Simulation summary

compound & case & functional & surface energy [J/m2] & expt. \\
\hline
B2 KI & (1 1 0) facet, 15.4 Å thick & PET-MAD-S 1.6+D3(BJ) (machine-learned potential) & 0.24 & KI (Fm-3m): surface energy 0.139 J/m² ((001) face, extrapolated to 0 K, cleavage or contact angle) \\